Relaxed structures from a DFT study of the aqueous cleavage of the Ge-Ge bond of GeH2-Ge on an edge of a ten-atom cage cut from germanium and capped with H, as on a (100) face (a cluster model of germanium) by HF; 3 further explicit waters

They can include metastable forms and fragments. Learned potentials proposed many of the starting structures.

The reactants' complex (1 F, 10 Ge, 23 H and 3 O atoms, singlet), relaxed in B3LYP-D4 in a continuum of water:
37
pbc="F F F"
Ge 3.165 0.063 2.777
Ge 1.492 -1.625 3.339
Ge -0.613 -0.496 3.845
Ge -1.37 0.754 1.888
Ge 0.315 2.413 1.284
Ge 2.442 1.315 0.809
Ge 2.192 -0.259 -1.04
Ge 0.442 -1.877 -0.506
Ge 1.178 -3.143 1.45
Ge -1.684 -0.81 0.042
F -3.131 -0.401 -4.25
O -3.311 2.076 -2.96
O -0.569 1.901 -2.709
O -0.737 -0.463 -3.944
H 4.535 -0.609 2.502
H 3.372 1.019 3.979
H 1.961 -2.433 4.579
H -0.424 0.458 5.051
H -1.691 -1.53 4.26
H -2.712 1.466 2.209
H 0.494 3.435 2.435
H -0.155 3.221 0.048
H 3.51 2.383 0.448
H 3.526 -1.023 -1.239
H 1.907 0.479 -2.368
H 0.239 -2.829 -1.719
H 2.503 -3.885 1.14
H 0.133 -4.229 1.811
H -2.694 -1.908 0.464
H -2.293 -0.099 -1.186
H -0.558 0.376 -3.429
H -3.402 1.235 -3.454
H -3.616 2.762 -3.574
H -0.325 1.861 -1.772
H -1.543 2.07 -2.719
H -0.463 -1.196 -3.369
H -2.117 -0.472 -4.121

The products' complex (1 F, 10 Ge, 23 H and 3 O atoms, singlet), relaxed in B3LYP-D4 in a continuum of water:
37
pbc="F F F"
Ge -0.895 -1.779 -3.017
Ge -0.701 -1.988 -0.592
Ge 1.621 -1.447 -0.092
Ge 1.977 0.937 -0.45
Ge 1.268 1.671 -2.675
Ge -0.703 0.575 -3.63
Ge -2.686 1.705 -2.77
Ge -2.375 1.733 -0.356
Ge -2.301 -0.533 0.543
Ge 0.982 2.23 1.368
F 2.349 2.288 2.618
O 0.297 -1.017 3.768
O -0.188 -3.624 2.982
O 2.937 -0.22 3.535
H 0.214 -2.622 -3.693
H -2.253 -2.323 -3.524
H -0.987 -3.452 -0.16
H 2.529 -2.214 -1.086
H 2.046 -1.867 1.33
H 3.486 1.272 -0.309
H 2.481 1.439 -3.612
H 1.027 3.201 -2.638
H -0.616 0.719 -5.173
H -3.976 0.94 -3.148
H -2.813 3.143 -3.325
H -3.429 2.579 0.398
H -3.714 -1.145 0.366
H -2.031 -0.497 2.065
H -0.137 1.603 2.214
H 0.756 3.737 1.145
H 1.242 -0.74 3.686
H -0.182 -0.448 3.146
H -1.013 2.441 -0.135
H -0.299 -3.607 2.02
H 2.825 0.7 3.214
H 0.006 -2.688 3.227
H 3.256 -0.709 2.76

An intermediate (1 F, 10 Ge, 23 H and 3 O atoms, singlet), relaxed in B3LYP-D4 in a continuum of water:
37
pbc="F F F"
Ge -1.51 -0.758 3.608
Ge -0.048 -2.348 2.464
Ge -1.152 -2.871 0.346
Ge -1.152 -0.819 -0.968
Ge -2.332 0.988 0.165
Ge -1.406 1.36 2.396
Ge 0.934 2.088 2.312
Ge 2.377 0.727 0.794
Ge 2.186 -1.388 2.111
Ge -2.025 -1.197 -3.212
F -1.285 0.143 -4.262
O 0.947 1.346 -3.632
O 2.651 -0.193 -2.545
O 0.654 2.734 -1.528
H -1.041 -0.547 5.071
H -2.96 -1.303 3.691
H 0.038 -3.662 3.296
H -0.424 -3.988 -0.441
H -2.609 -3.345 0.563
H 0.314 -0.411 -1.192
H -3.836 0.624 0.224
H -2.231 2.275 -0.699
H -2.321 2.405 3.1
H 0.89 3.589 1.881
H 1.36 2.16 3.815
H 3.734 1.169 1.518
H 2.781 -1.318 3.555
H 3.007 -2.544 1.453
H -1.534 -2.447 -3.97
H -3.526 -0.962 -3.464
H -0.265 2.746 -1.21
H 0.111 0.857 -3.867
H 1.643 0.669 -3.268
H 2.585 0.084 -1.594
H 3.562 0.018 -2.808
H 0.746 1.956 -2.817
H 1.137 2.164 -0.886
